Computed values

| formula | symmetry | method | total magnetic moment per atom [μ_B/atom] |
|---|---|---|---|
| Zn3CrN4 | Pmn21 | r²SCAN | 0.00 |